DFT results

[PET-MAD-S 1.6 (machine-learned potential)] ordered Mg₀.₈Hg₀.₂Se (R3̄m, #166): E_form = -1.16 eV per atom